| formula | space group | case | theory | remark | result |
|---|---|---|---|---|---|
| gas-phase reaction TaCl4(OSiH3) → TaCl4 + OSiH3 | - | - | a collision-limit estimate on r2SCAN-D4//PBE0-D3(BJ) | not checked against measurements | log10 of an upper bound on the high-pressure rate constant in s⁻¹ (200 °C) -29.8; log10 of an upper bound on the high-pressure rate constant in s⁻¹ (300 °C) -21.3; log10 of an upper bound on the high-pressure rate constant in s⁻¹ (400 °C) -15.3 |
| the first transition state in the aqueous cleavage of the In-Sb bond of In(OH)2(H2O)-SbH2 (a cluster model of InSb) by acid hydrolysis with H3O⁺ | - | 3 further explicit waters, etchant at 1 mol/L, hydrolysis; at this point: 3 H transfers | ωB97M-V/SMD//B3LYP-D4 | - | In-Sb Wiberg bond order (bond to the leaving group) 0.80; intrinsic atomic orbital charge on the central In 1.35 e; intrinsic atomic orbital charge on the leaving Sb 0.37 e |
| L10 CdPd | - | - | PBEsol + Boltzmann transport | the same calculation in r2SCAN missed its lab check | electron mean free path at 295 K, as ρλ over the phonon-limited resistivity (along a) 35.9 nm; electron mean free path at 295 K, as ρλ over the phonon-limited resistivity (along c) 39.7 nm; current-weighted electron mean free path at 295 K (along a) 38.8 nm; current-weighted electron mean free path at 295 K (along c) 40.9 nm |
| gas-phase dissociation Ir(allyl)(CO)2⁻ → Ir(allyl)(CO)⁻ + CO | - | - | ωB97M-V//ωB97X-D3(BJ) | not checked against measurements | dissociation energy at 0 K 1.84 eV |
| zinc-blende InAs | F-43m | interstitial F, charge -1, no free-carrier scattering, 1e20 defects/cm³ | r2SCAN + T-matrix and Boltzmann transport | this method missed its lab check on dopants that give free carriers; the defect's scattering is probably a little low; the host's gap nearly or wholly closes in this functional | mean phonon-defect scattering rate (0.5 THz) 0.073 ns⁻¹; mean phonon-defect scattering rate (1 THz) 2.6 ns⁻¹; mean phonon-defect scattering rate (1.5 THz) 48 ns⁻¹; mean phonon-defect scattering rate (2 THz) 26 ns⁻¹ |
| amorphous SiO2 with 4.1 OH/nm² | - | band of the bend of OH bonded to Si (mixed with the Si-O stretch of OH bonded to Si; the 3rd highest in wavenumber of 4 such; 2 modes per cell), cell area 1.5 nm² | rev-vdW-DF2 | such values missed their lab check in r2SCAN+rVV10; one small patch, and a learned potential made the glass | harmonic wavenumber (intensity-weighted mean) 971 cm-1 |
| (Gd, Ta) co-doped monoclinic Hf0.5Zr0.5O2 (P21/c) with 12.5% Gd and 12.5% Ta on the cation sites | - | zero stress, one Hf12Zr12Gd4Ta4O64 special quasirandom structure (SQS) | r2SCAN+rVV10 | not checked against measurements | Hill bulk modulus 157 GPa; Hill shear modulus 92 GPa |
| Si dangling bond with two Si and one O back bonds near the Si(001)/SiO2 interface | - | 1.2 Å into the Si from interface 1, total charge 0, reaction: Si• + HCl → Si-Cl + H | r2SCAN+rVV10 | one path at one site in one model; the released atom ends up bonded, not free; an end point may not be fully relaxed; the path dips below its end; not checked against measurements | energy of the final state relative to the neutral dangling bond alone and HCl in the gas -0.89 eV |
| gas-phase dissociative electron attachment e⁻ + NbMe4 → NbMe3 + CH3⁻ | - | - | B2GP-PLYP-D3(BJ)//ωB97X-D3(BJ) | not checked against measurements | thermochemical threshold energy at 0 K 2.93 eV |
| Nb at the Σ5 (001) twist grain boundary in bcc Mo | - | one solute atom per 0.99 nm² | r²SCAN | this method missed its lab check | segregation energy from a substitutional site in bulk Mo (negative if bound) (most stable site) -0.16 eV |
| m-ZrO2 (100) slab in vacuum (P21/c, 6 cation layers) | - | NH3 adsorbed on both faces, 2 per 28 Å² on each | r2SCAN on r2SCAN+rVV10 geometries | not checked against measurements | surface energy (mean of both faces, relative to the crystal and free NH3 at 0 K) 0.46 J/m2; energy relative to the bulk monoclinic (P21/c) phase and free NH3 at 0 K 132.4 meV per cation; energy change from the bare film (per NH3 taken up, negative if favorable) -1.099 eV |
| gallium zinc oxide (amorphous, 2 Ga per 1 Zn) | - | O atom (neighbours Ga at 1.79 Å (which has 4 O), Ga at 1.98 Å (5 O), Ga at 1.98 Å (5 O); 2.69 Å from the defect) at interstitial H (charge -1; as H on metal; nearest metals Ga at 1.7 Å, Ga at 1.8 Å, Ga at 3.2 Å, Ga at 3.3 Å and Ga at 3.6 Å) | LAK ΔSCF on r2SCAN geometries | not checked against measurements; a learned potential made the glass; usually not the lowest form at this charge; includes a lasting rearrangement of the glass; without the cell's charged background, about 0.2 eV higher per unit of positive charge | core-level O 1s binding-energy shift (relative to its element's mean in the defect-free film) 0.09 eV |
| gaseous MoClI | - | name: chloroiodomolybdenum | CCSD(T)//ωB97X-D3(BJ) | not checked against measurements; probably a little low, as the bonds to iodine come out too short | vertical electron affinity 1.97 eV; anion vertical detachment energy 2.83 eV |
| gas-phase dissociation GaMe3(NH3)⁺ → GaMe2(NH3) + CH3⁺ | - | - | ωB97M-V//ωB97X-D3(BJ) | not checked against measurements | dissociation energy at 0 K 5.28 eV |
| amorphous InGaZnO_x (In/Ga/Zn molar ratio 1/1/4) | - | O atom (bonded to 1 In and 3 Zn at 2.00 to 2.15 Å), sample 2, generated by quenching, no defect introduced | r²SCAN | such values missed their lab check; a learned potential made the glass; the sign means little, as η is near 1 | quadrupole coupling C_Q of ¹⁷O 2.24 MHz; field-gradient asymmetry η 0.96 |
| gaseous BFCl | - | name: chlorofluoroboron | B2GP-PLYP-D3(BJ)//ωB97X-D3(BJ) | not checked against measurements | vertical ionization energy 9.49 eV; vertical electron affinity 0.66 eV; adiabatic electron affinity 1.25 eV; anion vertical detachment energy 2.22 eV |
| organosilicate glass (SiCOH) with one methyl group to three Si (modelled as Si30C10O55H30) | - | one Ne atom, at one cell's lowest site, centred 3.03 Å from the nearest atom of the undisturbed glass, closest contact Ne to O 3.04 Å, at rest | r2SCAN+rVV10 | the glass is a bond-switching model | harmonic wavenumber of the guest with the glass held still (highest mode) 60 cm-1; harmonic wavenumber of the guest with the glass held still (2nd highest mode) 50 cm-1 |
| reaction CH3C(O)CHC(CH2)O* + O* → CH2C(O)CHC(CH2)O* + OH* on the Ru(0001) surface | - | - | harmonic transition-state theory on optB88-vdW//rev-vdW-DF2 | the same calculation in rev-vdW-DF2 missed its lab check on barriers; the barrier may be too low, as DFT didn't follow the whole path | log10 of the forward rate constant in s⁻¹ (200 °C, per site at unit coverages) 1.1; log10 of the forward rate constant in s⁻¹ (300 °C, per site at unit coverages) 3.1; log10 of the forward rate constant in s⁻¹ (400 °C, per site at unit coverages) 4.6; log10 of the backward rate constant in s⁻¹ (300 °C, per site at unit coverages) 4.7 |
| hydroxylated MgO(111) (13.1 bridging OH/nm²) | - | Al atom (bonded to 3 Cl, and to 3 O of the surface) of intact adsorbed AlCl3, adsorbed at an areal density of 1.09/nm² | r2SCAN ΔSCF on r2SCAN+rVV10 geometries | its lab check passed, but had no case like this; its calibration, in a metal, may not carry over | core-level Al 2p3/2 binding energy (from the vacuum level of the adsorbate-free surface, calibrated to one measured line) 77.27 eV |
| interstitially incorporated Al in amorphous Ti38B25N37 | - | largest interstitial voids as initial sites, relaxed, arithmetic mean over sites | PBEsol on r2SCAN geometries | the same calculation in r2SCAN missed its lab check; a learned potential made the glass; some hops end in hardly any well; other atoms move most in some hops; single hops understate the barrier to diffusion | barrier of the easiest single hop 1.74 eV; solution energy at the easiest hop's saddle (against bulk Al) 1.41 eV |
| gallium zinc oxide (amorphous, 1 Ga per 5 Zn) | - | Zn atom (neighbours O at 1.90, 1.94, 2.04 and 2.16 Å; nearest metal Zn at 3.15 Å; 5.84 Å from the defect) at an O vacancy holding one H (charge 0; as H on metal; the missing O was bonded to 5 Zn; nearest metals Zn at 2.0 Å, Zn at 2.2 Å, Zn at 2.2 Å, Zn at 2.4 Å and Zn at 2.4 Å) | LAK on r2SCAN geometries | not checked against measurements; a learned potential made the glass; it may ionize in a larger cell; the isotropic part lacks core polarization; this form is never the stable one in HSE06 | isotropic ⁶⁷Zn hyperfine coupling 20.5 MHz; principal ⁶⁷Zn hyperfine value (smallest in size) 19.8 MHz; principal ⁶⁷Zn hyperfine value (middle in size) 20.1 MHz; principal ⁶⁷Zn hyperfine value (largest in size) 21.6 MHz |
| aqueous oxidation of the Si-As bond of SiH2(OH)-AsH2 (a cluster model of arsenic-doped silicon) by peracetic acid | - | with 3 extra water molecules treated explicitly, 1 mol L⁻¹ etchant, oxidation via a multistep mechanism | ωB97M-V/SMD//B3LYP-D4 | this method missed its lab check | electronic energy of the product complex relative to the separated reactants -437.7 kJ/mol |
| amorphous In-Ga oxide (In:Ga = 1:2) | - | In atom (bonded to 5 O at 2.06 to 2.23 Å), defect-free, quenched sample 1 | r²SCAN | such values missed their lab check, which had only other elements; a learned potential made the glass | quadrupole coupling C_Q of ¹¹⁵In 267 MHz; field-gradient asymmetry η 0.52 |
| zinc blende ZnSe | - | nickel replacing zinc, total magnetization (μB): 2 for q = 0, 1 for q = -1 | HISS | such values missed their lab check | vertical emission energy if radiative (electron capture at charge 0) 0.68 eV; vertical photoionization energy (electron release from charge -1) 1.11 eV; vertical emission energy if radiative (hole capture at charge -1) 1.75 eV; vertical photoionization energy (hole release from charge 0) 2.18 eV |